Computed values

Experiment gives PtAl (P213) a density of 12.8 g/cm³ (X-ray). According to r2SCAN, PtAl (R-3m, no. 166) has a crystallographic density Dx of 12.47 g/cm³, an average nearest-neighbor distance ⟨dNN⟩ of 2.625 Å, a lattice constant a of 2.910 Å, a c-axis length of 12.10 Å and a minimum Pt–neighbor distance d_min of 2.625 Å.
At the PBEsol level, MnFe2Pt4Ni5 (Pmmm, no. 47) shows a crystallographic density Dx of 13.80 g/cm³, an average nearest-neighbor distance ⟨dNN⟩ of 2.551 Å, a lattice constant a of 3.649 Å, a b of 3.699 Å, a c-axis length of 11.06 Å and a mean distance d_avg of the 12 nearest atoms from the Pt site of 2.617 Å.
According to r2SCAN, Zn3InScO6 (R3m, no. 160) has a crystallographic density Dx of 5.505 g/cm³, an average nearest-neighbor distance ⟨dNN⟩ of 1.989 Å, a lattice constant a of 3.357 Å, a c-axis length of 41.91 Å and a mean distance d_avg of the 5 nearest atoms from the Sc site of 2.013 Å.
According to PBEsol, AgLiSe (P4/mmm) has a crystallographic density Dx of 4.669 g/cm³, an average nearest-neighbor distance ⟨dNN⟩ of 2.514 Å, a lattice constant a of 3.756 Å, a c-axis length of 4.886 Å and a mean distance d_avg of the 2 nearest atoms from the Ag site of 2.443 Å.
According to PBEsol, NaPF4 (Cmcm, no. 63) has a crystallographic density Dx of 2.321 g/cm³, an average nearest-neighbor distance ⟨dNN⟩ of 1.771 Å, a lattice constant a of 7.877 Å, a b of 6.597 Å, a c-axis length of 7.157 Å and a mean distance d_avg of the 4 nearest atoms from the P site of 1.694 Å.
According to PBEsol, Y2InN3 (P-3m1, no. 164) has a crystallographic density Dx of 6.768 g/cm³, an average nearest-neighbor distance ⟨dNN⟩ of 2.384 Å, a lattice constant a of 3.417 Å, a c-axis length of 8.117 Å and a mean distance d_avg of the 6 nearest atoms from the Y site of 2.402 Å.
At the PBE+D3(BJ) level, AlB3P4 (Imm2) shows a crystallographic density Dx of 2.268 g/cm³, an average nearest-neighbor distance ⟨dNN⟩ of 1.910 Å, a lattice constant a of 3.336 Å, a b of 13.46 Å, a c-axis length of 5.977 Å and a P-site bond distance averaged over the first neighbor shell of 1.911 Å.
According to rev-vdW-DF2, NbMo3Te8 (P-6m2, no. 187) has a crystallographic density Dx of 7.566 g/cm³, an average nearest-neighbor distance ⟨dNN⟩ of 2.750 Å, a lattice constant a of 3.567 Å, a c-axis length of 27.91 Å and a mean distance d_avg of the 3 nearest atoms from the Te site of 2.750 Å.
According to PBE, Mg2ZrVS6 (R3) has a crystallographic density Dx of 3.186 g/cm³, an average nearest-neighbor distance ⟨dNN⟩ of 2.445 Å, a lattice constant a of 6.313 Å, a c-axis length of 17.36 Å and a mean distance d_avg of the 6 nearest atoms from the V site of 2.414 Å.
At the PBEsol level, Suzuki-type Na6MnCl8 (uniaxial strain ε = +3% along [110]) shows a crystallographic density Dx of 2.254 g/cm³, an average nearest-neighbor distance ⟨dNN⟩ of 2.660 Å, a min. Mn–1NN distance of 2.522 Å, a distance from manganese to the furthest atom in its first coordination sphere of 2.531 Å and a mean lateral strain ε_lat of -0.785 %.
According to PBE, PtAu (P-6m2, no. 187) has a crystallographic density Dx of 19.28 g/cm³, an average nearest-neighbor distance ⟨dNN⟩ of 2.829 Å, a lattice constant a of 2.829 Å, a c-axis length of 4.872 Å and a minimum Au–neighbor distance d_min of 2.829 Å.
At the PBEsol level, RhAgCuAl (F-43m) shows a crystallographic density Dx of 8.921 g/cm³, an average nearest-neighbor distance ⟨dNN⟩ of 2.631 Å, a lattice constant a of 6.076 Å and a mean distance d_avg of the 8 nearest atoms from the Rh site of 2.631 Å.
At the PBE level, orthorhombic lanthanum vanadite (AFM, alternating (110) planes) shows a crystallographic density Dx of 6.517 g/cm³ and an average nearest-neighbor distance ⟨dNN⟩ of 2.082 Å.
According to PBEsol, ordered LiTa0.5Nb0.5S3 (R3, no. 146) has a crystallographic density Dx of 4.216 g/cm³, an average nearest-neighbor distance ⟨dNN⟩ of 2.377 Å, a lattice constant a of 6.143 Å, a c-axis length of 17.36 Å and a mean distance d_avg of the 4 nearest atoms from the S site of 2.499 Å.
At the LDA level, MoRu2IrO8 (Cmm2, no. 35) shows a crystallographic density Dx of 8.224 g/cm³, an average nearest-neighbor distance ⟨dNN⟩ of 1.932 Å, a lattice constant a of 6.398 Å, a b of 6.524 Å, a c-axis length of 5.982 Å and a mean distance d_avg of the 6 nearest atoms from the Mo site of 1.948 Å.
At the PBE level, Ag3Cu3Al2 (Pmm2) shows a crystallographic density Dx of 7.891 g/cm³, an average nearest-neighbor distance ⟨dNN⟩ of 2.680 Å, a lattice constant a of 4.394 Å, a b of 5.601 Å, a c-axis length of 4.858 Å and a mean distance d_avg of the 12 nearest atoms from the Al site of 2.759 Å.
At the PBEsol level, Ba2HgCdO4 (P4/mmm) shows a crystallographic density Dx of 6.612 g/cm³, an average nearest-neighbor distance ⟨dNN⟩ of 2.235 Å, a lattice constant a of 4.239 Å, a c-axis length of 9.108 Å and a mean distance d_avg of the 4 nearest atoms from the Cd site of 2.119 Å.
At the PBEsol level, CaIn2Te4 (I-4, no. 82) shows a crystallographic density Dx of 5.331 g/cm³, an average nearest-neighbor distance ⟨dNN⟩ of 2.845 Å, a lattice constant a of 7.301 Å, a c-axis length of 9.118 Å and a mean distance d_avg of the 4 nearest atoms from the Ca site of 3.195 Å.
According to PBEsol, InAlSe3 (P6_3/mmc, no. 194) has a crystallographic density Dx of 5.226 g/cm³, an average nearest-neighbor distance ⟨dNN⟩ of 2.553 Å, a lattice constant a of 4.162 Å, a c-axis length of 16.05 Å and a mean distance d_avg of the 6 nearest atoms from the In site of 2.795 Å.
At the PBE level, lithium iron arsenide (P4/nmm, no. 129) (AFM, alternating (110) planes) shows a crystallographic density Dx of 5.167 g/cm³ and an average nearest-neighbor distance ⟨dNN⟩ of 2.482 Å.
According to PBEsol, Sr6GaAs5 (P6_3/mcm, no. 193) has a crystallographic density Dx of 4.049 g/cm³, an average nearest-neighbor distance ⟨dNN⟩ of 2.828 Å, a lattice constant a of 7.765 Å, a c-axis length of 15.24 Å and an As-site bond distance averaged over the first neighbor shell of 2.922 Å.
At the rev-vdW-DF2 level, WNbTe4 (P-6m2, no. 187) shows a crystallographic density Dx of 8.380 g/cm³, an average nearest-neighbor distance ⟨dNN⟩ of 2.770 Å, a lattice constant a of 3.601 Å, a c-axis length of 13.89 Å and a mean distance d_avg of the 6 nearest atoms from the Nb site of 2.793 Å.
As measured, Cu2S (phase not stated) has a density of 5.6 g/cm³ (293 to 298 K). According to PBE, cuprous sulfide (Pn-3m, no. 224) has a crystallographic density Dx of 4.333 g/cm³, an average nearest-neighbor distance ⟨dNN⟩ of 2.147 Å, a lattice constant a of 4.959 Å and a mean distance d_avg of the 2 nearest atoms from the Cu site of 2.147 Å.
At the r2SCAN level, ordered CoSi0.25Ge0.75 (Pm, no. 6) shows a crystallographic density Dx of 8.039 g/cm³, an average nearest-neighbor distance ⟨dNN⟩ of 2.306 Å, a lattice constant a of 5.340 Å, a b of 3.066 Å, a c-axis length of 6.077 Å and a β angle of the conventional unit cell of 90.14 degrees.